{"formula": "second transition state in the aqueous cleavage of the Si-H bond of SiH(SiH3)2-H (a cluster model of silicon) by F⁻", "case": "6 further explicit waters, etchant at 1 mol/L, associative path; at this point: Si-H breaks and H transfer", "xc": "B3LYP-D4/C-PCM", "silicon–hydrogen separation along the bond to the leaving group [Å]": 2.095, "magnitude of the imaginary wavenumber [1/cm]": 424}
{"formula": "the first transition state in the aqueous oxidation of the Si-H bond of SiH2(GeH3)-H (a cluster model of SiGe) by H2O2 with F⁻", "case": "3 further explicit waters, etchant at 1 mol/L, its parts already together, multistep oxidation; at this point: Si-O forms and 2 H transfers", "xc": "B3LYP-D4/C-PCM", "silicon–hydrogen separation along the bond to the leaving group [Å]": 1.527, "magnitude of the imaginary wavenumber [1/cm]": 179, "forming Si–O bond distance [Å]": 2.270, "angle between the forming bond and the leaving-group bond [°]": 179}
{"formula": "third transition state in the aqueous oxidation of the Si-H bond of SiH(SiH3)(OH)-H (a cluster model of silicon) by peracetic acid", "case": "3 further explicit waters, etchant at 1 mol/L, multistep oxidation; at this point: H-O forms, Si-H breaks, O-O breaks and 3 H transfers", "xc": "B3LYP-D4/C-PCM", "silicon–hydrogen separation along the bond to the leaving group [Å]": 1.590, "magnitude of the imaginary wavenumber [1/cm]": 590}
{"formula": "transition state for the gas-phase protolysis reaction SiHI2NH2 + NH3 → SiI2(NH2)2 + H2", "case": "via the spin-singlet route", "xc": "ωB97X-D3(BJ)", "length of the Si-H bond being cleaved [Å]": 1.81, "Mayer bond order for the Si-H bond being cleaved": 0.49, "length of the H-N bond being cleaved [Å]": 1.28, "Mayer bond order for the H-N bond being cleaved": 0.40, "forming Si–N bond length [Å]": 1.84, "Mayer bond order of the developing silicon–nitrogen bond": 0.85}